Calculated properties

compound & case & method & remark & oxygen-17 quadrupolar coupling C_Q [MHz] \\
\hline
amorphous InGaZnO4 & O atom (bonded to 1 In, 1 Ga and 2 Zn; 3.60 Å from the defect) at interstitial H (charge +1; as a hydroxyl; nearest metals In at 2.4 Å, Zn at 2.5 Å, Zn at 2.6 Å, In at 2.6 Å and Ga at 2.7 Å) & HSE06 on r²SCAN geometries & such values missed their lab check; a learned potential made the glass & 3.28 \\